DFT results

* La4Ga6O15 (Ima2), at 300 K: r²SCAN lattice thermal conductivity within one 100 nm grain (a) 1.1 W/(m K), lattice thermal conductivity within one 100 nm grain (b) 1.3 W/(m K), lattice thermal conductivity within one 100 nm grain (c) 0.99 W/(m K)
* RbAs (P212121), for T = 300 K: r²SCAN+rVV10 lattice thermal conductivity within one 100 nm grain (a) 0.73 W/(m K), lattice thermal conductivity within one 100 nm grain (b) 0.36 W/(m K), lattice thermal conductivity within one 100 nm grain (c) 0.39 W/(m K)
* La3InS6 (P21212), at 300 K: r²SCAN lattice thermal conductivity within one 100 nm grain (a) 0.99 W/(m K), lattice thermal conductivity within one 100 nm grain (b) 0.86 W/(m K), lattice thermal conductivity within one 100 nm grain (c) 1.9 W/(m K)
* KAlSiS4 (I-4), for T = 300 K: r²SCAN+rVV10 lattice thermal conductivity within one 100 nm grain (a) 1.5 W/(m K), lattice thermal conductivity within one 100 nm grain (b) 1.5 W/(m K), lattice thermal conductivity within one 100 nm grain (c) 0.78 W/(m K)
* phenakite-type lithium selenate, for T = 600 K: r²SCAN lattice thermal conductivity within one 100 nm grain (a) 1.6 W/(m K), lattice thermal conductivity within one 100 nm grain (b) 1.6 W/(m K), lattice thermal conductivity within one 100 nm grain (c) 2.4 W/(m K)
* SrNb2O6 (C2/m), at 600 K: r²SCAN lattice thermal conductivity within one 100 nm grain (a) 2.1 W/(m K), lattice thermal conductivity within one 100 nm grain (b) 3.9 W/(m K), lattice thermal conductivity within one 100 nm grain (c) 1.7 W/(m K)
* Er3CuGeS7 (P63), for T = 600 K: r²SCAN lattice thermal conductivity within one 100 nm grain (a) 0.80 W/(m K), lattice thermal conductivity within one 100 nm grain (b) 0.80 W/(m K), lattice thermal conductivity within one 100 nm grain (c) 0.91 W/(m K)
* BiCoTeO6 (P-31c), at 300 K: r²SCAN+U lattice thermal conductivity within one 100 nm grain (a) 6.5 W/(m K), lattice thermal conductivity within one 100 nm grain (b) 6.5 W/(m K), lattice thermal conductivity within one 100 nm grain (c) 4.3 W/(m K)
* PdSnSe3 (C2/m), for T = 600 K: r²SCAN+rVV10 lattice thermal conductivity within one 100 nm grain (a) 0.41 W/(m K), lattice thermal conductivity within one 100 nm grain (b) 5.1 W/(m K), lattice thermal conductivity within one 100 nm grain (c) 0.35 W/(m K)
* Mg2MoO4 (P4122), at 300 K: r²SCAN+U lattice thermal conductivity within one 100 nm grain (a) 7.7 W/(m K), lattice thermal conductivity within one 100 nm grain (b) 7.7 W/(m K), lattice thermal conductivity within one 100 nm grain (c) 7.4 W/(m K)
* Sr2MnWO6 (P21/c), at 300 K: r²SCAN+U lattice thermal conductivity within one 100 nm grain (a) 2.1 W/(m K), lattice thermal conductivity within one 100 nm grain (b) 2.0 W/(m K), lattice thermal conductivity within one 100 nm grain (c) 2.3 W/(m K)
* LaAsO4 (I41/a), at 600 K: r²SCAN lattice thermal conductivity within one 100 nm grain (a) 3.0 W/(m K), lattice thermal conductivity within one 100 nm grain (b) 3.0 W/(m K), lattice thermal conductivity within one 100 nm grain (c) 2.3 W/(m K)
* HgP2 (Pna21), for T = 600 K: r²SCAN lattice thermal conductivity within one 100 nm grain (a) 0.55 W/(m K), lattice thermal conductivity within one 100 nm grain (b) 0.45 W/(m K), lattice thermal conductivity within one 100 nm grain (c) 0.85 W/(m K)
* SrCuScS3 (Cmcm), at 300 K: r²SCAN lattice thermal conductivity within one 100 nm grain (a) 3.2 W/(m K), lattice thermal conductivity within one 100 nm grain (b) 1.3 W/(m K), lattice thermal conductivity within one 100 nm grain (c) 1.9 W/(m K)
* BaMg2Ga2N4 (Cm), at 600 K: r²SCAN lattice thermal conductivity within one 100 nm grain (a) 2.2 W/(m K), lattice thermal conductivity within one 100 nm grain (b) 4.2 W/(m K), lattice thermal conductivity within one 100 nm grain (c) 2.1 W/(m K)
* BaSr2Bi2 (P-3m1), for T = 600 K: r²SCAN+rVV10 lattice thermal conductivity within one 100 nm grain (a) 0.57 W/(m K), lattice thermal conductivity within one 100 nm grain (b) 0.57 W/(m K), lattice thermal conductivity within one 100 nm grain (c) 0.69 W/(m K)